DFT results

r2SCAN+rVV10 run on cesium sodium aluminum fluoride (Cs2NaAl3F12) (R-3m, no. 166) finished: lowest zone-centre optical mode frequency = 45 cm⁻¹, maximum zone-center phonon frequency with LO-TO splitting = 780 cm⁻¹
r2SCAN+rVV10 run on BiTeO3F (P21) finished: lowest zone-centre optical mode frequency = 62 cm⁻¹, maximum zone-center phonon frequency with LO-TO splitting = 802 cm⁻¹, smallest principal static dielectric constant = 17.20
r2SCAN+rVV10 run on wurtzite MgS (P6_3mc, no. 186) finished: lowest zone-centre optical mode frequency = 91 cm⁻¹, maximum zone-center phonon frequency with LO-TO splitting = 440 cm⁻¹, mean wavenumber of the polar vibrational modes = 337 cm⁻¹
r2SCAN+rVV10 run on strontium lead selenide (Sr2PbSe3) (P-3m1, no. 164) finished: lowest zone-centre optical mode frequency = 45 cm⁻¹, maximum zone-center phonon frequency with LO-TO splitting = 201 cm⁻¹
r2SCAN+rVV10 run on sodium lithium aluminum fluoride (Na2LiAlF6) (Pna2_1, no. 33) finished: lowest zone-centre optical mode frequency = 57 cm⁻¹, maximum zone-center phonon frequency with LO-TO splitting = 717 cm⁻¹
r2SCAN+rVV10 run on sodium aluminum selenide (NaAlSe2) (I4/mcm, no. 140) finished: lowest zone-centre optical mode frequency = 75 cm⁻¹, maximum zone-center phonon frequency with LO-TO splitting = 413 cm⁻¹
r2SCAN+rVV10 run on SnGeTe2 (R3m, no. 160) finished: lowest zone-centre optical mode frequency = 58 cm⁻¹, maximum zone-center phonon frequency with LO-TO splitting = 161 cm⁻¹
r2SCAN+rVV10 run on NaAlB2O5 (P1, no. 1) finished: lowest zone-centre optical mode frequency = 81 cm⁻¹, maximum zone-center phonon frequency with LO-TO splitting = 1536 cm⁻¹
r2SCAN+rVV10 run on RbTaOCl4 (Pmn2_1, no. 31) finished: lowest zone-centre optical mode frequency = 33 cm⁻¹, maximum zone-center phonon frequency with LO-TO splitting = 782 cm⁻¹, mean wavenumber of the polar vibrational modes = 157 cm⁻¹
r2SCAN+rVV10 run on sulvanite Cu3NbSe4 (P-43m) finished: lowest zone-centre optical mode frequency = 76 cm⁻¹, maximum zone-center phonon frequency with LO-TO splitting = 321 cm⁻¹
r2SCAN+D4 run on ScSeI (Pmmn, no. 59) finished: lowest zone-centre optical mode frequency = 52 cm⁻¹, maximum zone-center phonon frequency with LO-TO splitting = 308 cm⁻¹
r2SCAN+rVV10 run on CLYC (Cs2LiYCl6) finished: lowest zone-centre optical mode frequency = 53 cm⁻¹, maximum zone-center phonon frequency with LO-TO splitting = 306 cm⁻¹, mean wavenumber of the polar vibrational modes = 111 cm⁻¹
r2SCAN+rVV10 run on PbTeO3 (P2_1/m, no. 11) finished: lowest zone-centre optical mode frequency = 38 cm⁻¹, maximum zone-center phonon frequency with LO-TO splitting = 747 cm⁻¹
r2SCAN+rVV10 run on sodium barium chloride (NaBa3Cl7) (P6_3, no. 173) finished: lowest zone-centre optical mode frequency = 41 cm⁻¹, maximum zone-center phonon frequency with LO-TO splitting = 284 cm⁻¹, mean wavenumber of the polar vibrational modes = 110 cm⁻¹
r2SCAN+rVV10 run on mercury cadmium sulfide (HgCdS2) (C2/c, no. 15) finished: lowest zone-centre optical mode frequency = 27 cm⁻¹, maximum zone-center phonon frequency with LO-TO splitting = 365 cm⁻¹
r2SCAN+rVV10 run on KSc(SO4)2 (P-3) finished: lowest zone-centre optical mode frequency = 94 cm⁻¹, maximum zone-center phonon frequency with LO-TO splitting = 1303 cm⁻¹
r2SCAN+rVV10 run on ZnTe (F-43m) finished: lowest zone-centre optical mode frequency = 181 cm⁻¹, maximum zone-center phonon frequency with LO-TO splitting = 207 cm⁻¹
r2SCAN+rVV10 run on thallium silver bismuth telluride (Tl3Ag2BiTe4) (C2/m, no. 12) finished: lowest zone-centre optical mode frequency = 26 cm⁻¹, frequency of the highest phonon mode = 126 cm⁻¹
r2SCAN+rVV10 run on cadmium aluminum chloride (CdAlCl4) (P-1, no. 2) finished: lowest zone-centre optical mode frequency = 24 cm⁻¹, maximum zone-center phonon frequency with LO-TO splitting = 536 cm⁻¹
r2SCAN+rVV10 run on PbFCl-type CaBrF (P4/nmm, no. 129) finished: lowest zone-centre optical mode frequency = 86 cm⁻¹, maximum zone-center phonon frequency with LO-TO splitting = 443 cm⁻¹, smallest principal static dielectric constant = 6.63
r2SCAN+rVV10 run on NaY(IO3)4 (Cc, no. 9) finished: lowest zone-centre optical mode frequency = 42 cm⁻¹, maximum zone-center phonon frequency with LO-TO splitting = 852 cm⁻¹, smallest principal static dielectric constant = 10.25
r2SCAN+rVV10 run on SnIBr (P2_1/c, no. 14) finished: lowest zone-centre optical mode frequency = 23 cm⁻¹, maximum zone-center phonon frequency with LO-TO splitting = 177 cm⁻¹, smallest principal static dielectric constant = 8.69
r2SCAN+rVV10 run on TlZn2SbTe4 (P-3m1, no. 164) finished: lowest zone-centre optical mode frequency = 10 cm⁻¹, maximum zone-center phonon frequency with LO-TO splitting = 200 cm⁻¹
r2SCAN+rVV10 run on P3NSe3 (R3, no. 146) finished: lowest zone-centre optical mode frequency = 89 cm⁻¹, maximum zone-center phonon frequency with LO-TO splitting = 810 cm⁻¹
r2SCAN+rVV10 run on Sn6SiF16 (C2/c) finished: lowest zone-centre optical mode frequency = 17 cm⁻¹, maximum zone-center phonon frequency with LO-TO splitting = 752 cm⁻¹, smallest principal static dielectric constant = 12.64
r2SCAN+rVV10 run on TlPbSCl (Cmcm, no. 63) finished: lowest zone-centre optical mode frequency = -39 cm⁻¹, maximum zone-center phonon frequency with LO-TO splitting = 247 cm⁻¹
r2SCAN+rVV10 run on SrBe3O4 (P-62c) finished: lowest zone-centre optical mode frequency = 97 cm⁻¹, maximum zone-center phonon frequency with LO-TO splitting = 1116 cm⁻¹
r2SCAN+rVV10 run on SbI3 (Cc) finished: lowest zone-centre optical mode frequency = 26 cm⁻¹, maximum zone-center phonon frequency with LO-TO splitting = 174 cm⁻¹, mean wavenumber of the polar vibrational modes = 61 cm⁻¹
r2SCAN+rVV10 run on cesium sodium indium fluoride (Cs2NaInF6) (Fm-3m, no. 225) finished: lowest zone-centre optical mode frequency = 79 cm⁻¹, maximum zone-center phonon frequency with LO-TO splitting = 487 cm⁻¹
r2SCAN+rVV10 run on BaAl2TeBr6 (P1, no. 1) finished: lowest zone-centre optical mode frequency = 33 cm⁻¹, maximum zone-center phonon frequency with LO-TO splitting = 426 cm⁻¹
r2SCAN+rVV10 run on sodium beryllium fluoride (Na2BeF4) (Pnma, no. 62) finished: lowest zone-centre optical mode frequency = -67 cm⁻¹, maximum zone-center phonon frequency with LO-TO splitting = 939 cm⁻¹
r²SCAN run on zirconium niobium gallium carbide (ZrNbGaC) (P-6m2, no. 187) finished: lowest zone-centre optical mode frequency = 77 cm⁻¹, ω_max(Γ) without LO-TO splitting = 594 cm⁻¹